DFT results

In experiments on the (0001) surface of Ti (P63/mmc), the work function is 4.45 eV (hcp, (0001) face). the α-titanium(0001) surface (No. 194) (16.2 Å thin film) was studied in r²SCAN, where its work function φ equals 4.55 eV. The (010) surface of monoclinic Fe3Se4 (C2/m) (6.8 Å film) was studied in PBE, where its work function φ equals 4.93 eV. Within PBE, the orthorhombic Al2Ni(001) surface (No. 71) (4.0 Å thin film) is found to have a work function φ of 4.14 eV. the cubic AuGaLi(110) surface (No. 216) (10.6 Å thin film) was studied in PBEsol, where its work function φ equals 3.51 eV. When NbN (phase not stated) is measured, the work function is 3.92 eV. the WC-type niobium(III) nitride(11-20) surface (7.3 Å thin film) was studied in PW91, where its work function φ equals 3.66 eV. the cubic actinium dihydride(111) surface (No. 225) (13.5 Å thin film) was studied in LDA+SOC, where its work function φ equals 2.65 eV. Within LDA, the orthorhombic CoSiTi(010) surface (No. 62) (5.5 Å thin film) is found to have a work function φ of 4.45 eV. Within optB88-vdW, a two-dimensional (2D) nanosheet of rhombohedral BiC2Nb (No. 160) (2-layer) (remark: doubtful) is found to have a work function φ of 6.01 eV. Within PBEsol, the cubic MoNb(110) surface (No. 221) (13.7 Å thin film) is found to have a work function φ of 4.59 eV. Within WC, the rhombohedral CSi3(11-20) surface (No. 160) (4.9 Å thin film) is found to have a work function φ of 4.95 eV. Within PBEsol, the orthorhombic CGe3Pb2SiSn(010) surface (No. 38) (16.6 Å thin film) is found to have a work function φ of 4.33 eV. A sheet of Ge2S2TeSe was studied in PBE (remark: doubtful), where its work function φ equals 4.97 eV. the tetragonal MnSiY(100) surface (No. 129) (3.9 Å thin film) was studied in PBEsol, where its work function φ equals 3.30 eV. The (010) surface of TaWMoP3 (Amm2) (8.1 Å film) was studied in PBEsol, where its work function φ equals 4.52 eV. Within PBEsol, the beta-LiPb(110) surface (5.0 Å thin film) is found to have a work function φ of 3.40 eV. Within PBEsol, a (001) thin film of nickel diarsenide (approximately 9 Å thick, with Pd on the outermost Ni sites) is found to have a work function φ of 4.85 eV. Within PBE, the (100) surface of LiFeAs (P4/nmm) (5.7 Å film) is found to have a work function φ of 4.02 eV. Within PBE, the rhombohedral LaY(11-20) surface (No. 160) (5.5 Å thin film) is found to have a work function φ of 2.80 eV. Experimentally, WSi2 (I4/mmm) has a work function of 4.7 eV (300 K). Within r²SCAN, the (0001) surface of hexagonal WSi2 (P6222) (6.6 Å film) is found to have a work function φ of 4.29 eV. Within LDA, the hexagonal AlCu(11-20) surface (No. 187) (5.5 Å thin film) is found to have a work function φ of 4.20 eV. the orthorhombic ordered Zr0.5Ti0.5Si(100) surface (No. 31) (7.5 Å thin film) was studied in PBE, where its work function φ equals 3.71 eV. Within PBEsol, the monoclinic Fe2GeS2Se(010) surface (No. 7) (5.6 Å thin film) (remark: doubtful) is found to have a work function φ of 4.45 eV. the rhombohedral CGePb2(11-20) surface (No. 160) (8.1 Å thin film) was studied in PBEsol (remark: doubtful: the cells may differ in a second way, such as a distortion that only some of them made, so their differences needn't come from the stated change), where its work function φ equals 3.87 eV. Within PBE, the orthorhombic Cu3Ni(110) surface (No. 47) (6.1 Å thin film) is found to have a work function φ of 4.77 eV. The (110) surface of B2 FeRh (Pm-3m) (6.3 Å film) was studied in PBEsol, where its work function φ equals 4.97 eV. A two-dimensional (2D) nanosheet of monoclinic NbS4W (No. 8) (number of layers: 1) was studied in LDA, where its work function φ equals 6.17 eV. Within PBE, the (100) surface of Ru2NiAl3 (Cmmm) (8.2 Å film) is found to have a work function φ of 4.90 eV. Experiment gives Al (phase not stated) a work function of 4.25 eV (in vacuum). the dhcp aluminium(0001) surface (No. 194) (4.7 Å thin film) was studied in LDA, where its work function φ equals 4.63 eV. The (001) surface of Co3Ni2Si10 (C2/m) (8.1 Å film) was studied in LDA, where its work function φ equals 5.09 eV. Within PBEsol, the monoclinic AgCu2Ni(010) surface (No. 11) (4.0 Å thin film) is found to have a work function φ of 4.52 eV. A two-dimensional (2D) nanosheet of rhombohedral BrPW (No. 160) (5-layer) was studied in PBE+D3(BJ) (remark: doubtful), where its work function φ equals 5.64 eV. Within PBEsol, Ge replacing Ga (GeGa) (site 1 of 4) in a sheet of Ga4In2S5Se (sublattice concentration 1/12) (remark: doubtful) is found to have a work function φ of 4.70 eV.